Relaxed structures from a DFT study of O on S's site next to interstitial H in MoS2 (P63/mmc); 2H polytype, at the measured lattice

They can include metastable forms, forms that only their symmetry keeps from distorting, and reference structures, such as a clean host or a free molecule. Many lattices were held, and may come from another functional. Learned potentials proposed many of the starting structures, and made any amorphous part.

A supercell with the defect (1 H, 24 Mo, 1 O and 47 S atoms, net moment 1 μB), relaxed in r2SCAN:
73
Lattice="0 10.9777 0 9.507 -5.4889 0 -3.169 0 -12.324" pbc="T T T"
H 6.336 -1.508 -11.452
S 3.202 -1.834 -10.808
S -1.615 0.938 -10.79
S 1.575 0.921 -10.811
S 4.763 0.901 -10.806
S -0.037 3.655 -10.808
S 3.165 3.663 -10.811
S 6.336 3.654 -10.793
S -1.6 6.39 -10.806
S 1.59 6.41 -10.812
S 4.777 6.426 -10.791
S 0 9.152 -10.812
O 6.336 -1.694 -10.495
Mo 1.592 -0.913 -9.265
Mo -0.01 1.833 -9.253
Mo 3.165 1.826 -9.261
Mo 1.572 4.577 -9.265
Mo -0.003 7.315 -9.262
Mo 3.174 7.322 -9.252
Mo 6.333 -3.695 -9.171
Mo 4.771 -0.91 -9.246
Mo 6.334 1.817 -9.243
Mo -1.607 4.579 -9.247
Mo 4.743 4.569 -9.246
Mo -1.58 10.058 -9.246
S 3.178 -1.815 -7.706
S 6.336 -1.843 -7.682
S -1.573 0.893 -7.673
S 1.583 0.914 -7.708
S 4.739 0.902 -7.696
S -0.013 3.674 -7.707
S 3.152 3.653 -7.705
S 6.336 3.652 -7.696
S -1.575 6.391 -7.697
S 1.58 6.403 -7.707
S 4.736 6.382 -7.672
S 0.013 9.141 -7.706
S 6.338 -3.653 -4.63
S 1.587 -0.908 -4.63
S 4.755 -0.909 -4.628
S 7.922 -0.907 -4.631
S 0.002 1.834 -4.633
S 3.172 1.836 -4.629
S 6.34 1.836 -4.628
S 1.589 4.582 -4.632
S 4.755 4.579 -4.628
S 7.923 4.58 -4.63
S 0.002 7.325 -4.63
S 3.17 7.326 -4.628
Mo 7.924 -4.567 -3.076
Mo 3.171 -1.823 -3.074
Mo 6.341 -1.825 -3.074
Mo 1.587 0.922 -3.076
Mo 4.756 0.92 -3.074
Mo 7.926 0.921 -3.074
Mo 0.003 3.665 -3.085
Mo 3.17 3.665 -3.074
Mo 6.34 3.666 -3.075
Mo 1.586 6.41 -3.074
Mo 4.756 6.409 -3.075
Mo 0.002 9.155 -3.077
S 6.341 -3.655 -1.522
S 1.586 -0.908 -1.522
S 4.755 -0.91 -1.521
S 7.932 -0.912 -1.522
S 0.002 1.839 -1.524
S 3.17 1.835 -1.521
S 6.34 1.836 -1.521
S 1.579 4.577 -1.522
S 4.755 4.579 -1.521
S 7.924 4.581 -1.522
S 0.002 7.327 -1.521
S 3.17 7.324 -1.521

A supercell with the defect (1 H, 24 Mo, 1 O and 47 S atoms, net moment 1 μB), relaxed in HSE06:
73
Lattice="0 10.9777 0 9.507 -5.4889 0 -3.169 0 -12.324" pbc="T T T"
H 6.336 -1.417 -11.445
S 3.197 -1.833 -10.794
S -1.613 0.93 -10.763
S 1.579 0.919 -10.797
S 4.762 0.916 -10.791
S -0.031 3.656 -10.794
S 3.167 3.663 -10.793
S 6.336 3.66 -10.769
S -1.596 6.405 -10.791
S 1.587 6.408 -10.797
S 4.778 6.419 -10.763
S -0.001 9.152 -10.793
O 6.336 -1.635 -10.503
Mo 1.593 -0.915 -9.266
Mo 4.771 -0.905 -9.258
Mo -0.003 1.835 -9.256
Mo 3.166 1.827 -9.26
Mo -1.606 4.584 -9.258
Mo 1.572 4.574 -9.266
Mo -0.001 7.316 -9.261
Mo 3.167 7.324 -9.256
Mo 6.336 1.822 -9.241
Mo 4.739 4.567 -9.238
Mo -1.574 10.056 -9.238
Mo 6.335 -3.73 -9.145
S 3.183 -1.812 -7.729
S 6.337 -1.849 -7.711
S -1.548 0.886 -7.675
S 1.586 0.913 -7.725
S 4.74 0.899 -7.716
S 3.147 3.649 -7.718
S -0.017 3.677 -7.729
S 6.336 3.652 -7.706
S -1.574 6.388 -7.716
S 1.579 6.401 -7.725
S 4.713 6.375 -7.674
S 0.019 9.138 -7.719
S 6.338 -3.656 -4.614
S 1.586 -0.911 -4.614
S 4.755 -0.912 -4.612
S 7.921 -0.911 -4.615
S 0.002 1.83 -4.617
S 3.171 1.833 -4.613
S 6.339 1.833 -4.613
S 1.588 4.579 -4.615
S 4.754 4.576 -4.612
S 7.923 4.576 -4.614
S 0.001 7.322 -4.614
S 3.169 7.323 -4.612
Mo 7.924 -4.571 -3.078
Mo 3.17 -1.826 -3.075
Mo 6.339 -1.828 -3.074
Mo 1.586 0.918 -3.077
Mo 4.755 0.917 -3.075
Mo 7.925 0.919 -3.076
Mo 0.002 3.661 -3.085
Mo 3.17 3.661 -3.074
Mo 6.339 3.662 -3.076
Mo 1.585 6.408 -3.076
Mo 4.755 6.406 -3.076
Mo 0.002 9.152 -3.077
S 6.34 -3.659 -1.539
S 1.585 -0.911 -1.539
S 4.754 -0.913 -1.538
S 7.929 -0.914 -1.541
S 0.001 1.835 -1.541
S 3.169 1.831 -1.538
S 6.339 1.833 -1.539
S 1.58 4.575 -1.54
S 4.755 4.576 -1.538
S 7.924 4.578 -1.54
S 0.001 7.324 -1.539
S 3.17 7.322 -1.539

A supercell with the defect (1 H, 24 Mo, 1 O and 47 S atoms, net moment 1 μB), relaxed in PBEsol:
73
Lattice="0 10.9777 0 9.507 -5.4889 0 -3.169 0 -12.324" pbc="T T T"
H 6.34 -1.833 -11.47
S 3.203 -1.833 -10.805
S -1.607 0.941 -10.803
S 1.566 0.921 -10.808
S 4.765 0.883 -10.8
S 6.337 3.641 -10.808
S -0.037 3.658 -10.805
S 3.168 3.659 -10.809
S -1.601 6.37 -10.802
S 1.599 6.409 -10.809
S 4.768 6.425 -10.804
S -0.002 9.145 -10.813
O 6.337 -1.832 -10.47
Mo 1.583 -0.912 -9.263
Mo 3.159 1.823 -9.261
Mo 1.581 4.578 -9.26
Mo 4.757 4.568 -9.259
Mo 0.003 7.31 -9.263
Mo -1.591 10.057 -9.261
Mo 6.333 -3.63 -9.232
Mo 4.779 -0.936 -9.235
Mo -0.019 1.836 -9.25
Mo 6.336 1.809 -9.25
Mo -1.614 4.554 -9.235
Mo 3.182 7.325 -9.249
S 3.172 -1.812 -7.702
S 6.337 -1.834 -7.66
S -1.607 0.908 -7.702
S 1.574 0.914 -7.71
S 4.739 0.894 -7.704
S 6.338 3.649 -7.709
S -0.008 3.676 -7.701
S 3.165 3.656 -7.711
S -1.572 6.384 -7.703
S 1.588 6.404 -7.709
S 4.77 6.397 -7.701
S 0.001 9.143 -7.715
S 6.338 -3.64 -4.623
S 1.584 -0.895 -4.62
S 4.755 -0.896 -4.62
S 7.922 -0.893 -4.628
S 0.001 1.848 -4.628
S 3.171 1.849 -4.622
S 6.34 1.849 -4.62
S 1.587 4.595 -4.629
S 4.753 4.595 -4.621
S 7.922 4.595 -4.621
S 0.001 7.339 -4.622
S 3.17 7.337 -4.621
Mo 7.924 -4.551 -3.072
Mo 3.171 -1.811 -3.071
Mo 6.343 -1.811 -3.072
Mo 1.586 0.938 -3.072
Mo 4.755 0.935 -3.07
Mo 7.927 0.932 -3.07
Mo 0.002 3.679 -3.083
Mo 3.168 3.679 -3.072
Mo 6.338 3.679 -3.07
Mo 1.584 6.42 -3.072
Mo 4.756 6.423 -3.07
Mo 0.001 9.168 -3.07
S 6.341 -3.639 -1.517
S 1.585 -0.894 -1.522
S 4.756 -0.897 -1.522
S 7.933 -0.901 -1.519
S 6.34 1.848 -1.521
S 0.001 1.858 -1.52
S 3.168 1.85 -1.519
S 1.578 4.589 -1.519
S 4.752 4.593 -1.52
S 7.922 4.595 -1.522
S 0.002 7.336 -1.518
S 3.169 7.336 -1.521

A supercell with the defect (1 H, 24 Mo, 1 O and 47 S atoms, net moment 1 μB), relaxed in RPBE:
73
Lattice="0 10.9777 0 9.507 -5.4889 0 -3.169 0 -12.324" pbc="T T T"
H 6.34 -1.819 -11.498
S 3.202 -1.833 -10.819
S -1.606 0.941 -10.816
S 1.568 0.921 -10.82
S 4.765 0.885 -10.813
S 6.337 3.642 -10.82
S -0.035 3.658 -10.818
S 3.168 3.659 -10.822
S -1.599 6.372 -10.815
S 1.599 6.409 -10.821
S 4.769 6.426 -10.817
S -0.001 9.145 -10.825
O 6.338 -1.827 -10.509
Mo 1.583 -0.911 -9.259
Mo 3.16 1.824 -9.257
Mo 1.582 4.578 -9.257
Mo 4.757 4.568 -9.256
Mo 0.004 7.312 -9.259
Mo -1.59 10.057 -9.257
Mo 6.334 -3.632 -9.229
Mo 4.777 -0.935 -9.233
Mo -0.018 1.835 -9.247
Mo 6.337 1.81 -9.247
Mo -1.612 4.556 -9.233
Mo 3.182 7.325 -9.246
S 3.173 -1.813 -7.683
S -1.606 0.908 -7.683
S 1.575 0.915 -7.691
S 4.74 0.895 -7.686
S 6.338 3.649 -7.689
S -0.007 3.676 -7.683
S 3.166 3.656 -7.691
S -1.572 6.385 -7.684
S 1.589 6.405 -7.689
S 4.77 6.398 -7.682
S 0.002 9.144 -7.694
S 6.337 -1.833 -7.646
S 6.338 -3.64 -4.64
S 1.584 -0.895 -4.638
S 4.755 -0.897 -4.638
S 7.922 -0.894 -4.644
S 0 1.848 -4.644
S 3.17 1.848 -4.64
S 6.34 1.847 -4.639
S 1.586 4.594 -4.645
S 4.753 4.593 -4.639
S 7.922 4.594 -4.639
S 0.001 7.337 -4.639
S 3.169 7.336 -4.639
Mo 7.924 -4.552 -3.073
Mo 3.17 -1.811 -3.073
Mo 6.343 -1.812 -3.072
Mo 1.586 0.937 -3.073
Mo 4.755 0.934 -3.073
Mo 7.926 0.931 -3.071
Mo 0.001 3.678 -3.081
Mo 3.167 3.678 -3.073
Mo 6.338 3.678 -3.073
Mo 1.584 6.42 -3.073
Mo 4.755 6.422 -3.072
Mo 0 9.167 -3.073
S 6.34 -3.641 -1.503
S 1.584 -0.895 -1.509
S 4.755 -0.898 -1.508
S 7.931 -0.902 -1.503
S 3.169 1.849 -1.506
S 6.339 1.847 -1.507
S 0.001 1.856 -1.503
S 1.578 4.589 -1.503
S 4.752 4.592 -1.506
S 7.922 4.594 -1.508
S 0.001 7.336 -1.504
S 3.169 7.336 -1.507
